Computed values

PdMnTe2 [P-3m1, #164], ε = -1.5% along [0001], all other strain components zero | DFT-LDA | density of states within about 0.2 eV of the Fermi level: 0.574 states/eV per atom | spin polarisation near the Fermi level: 3.26 % | largest spin moment on one atom: 3.553 μB
Ru3Pt2 [I4/mmm, #139] | GGA-PBE | density of states within about 0.2 eV of the Fermi level: 1.151 states/eV per atom
Cu2AgNi [I-4m2, #119], -2.4% axial strain in the [110] direction | GGA-PBEsol | density of states within about 0.2 eV of the Fermi level: 0.469 states/eV per atom | mean Fermi velocity: 5.863 10⁵ m/s | energy relative to the unstrained cell: 3.885 meV/atom | uniaxial stress, positive in tension: -4.260 GPa
TiZrN2 [P4/mmm, #123] | WC | density of states within about 0.2 eV of the Fermi level: 0.428 states/eV per atom